With PBEsol on HSE06 geometries, we obtain for a substitutional strontium impurity at the gallium site in wurtzite GaN [P6_3mc] (charge 0, spin 1/2, about Cs symmetry, nucleus: Ga with 4 N at 1.93 to 1.95 Å, 3.29 Å from the atom with the most spin) a ⁶⁹Ga quadrupole coupling constant of -3.61 MHz and a site spin magnetisation (Voronoi-cell integration) of -0.001 electrons.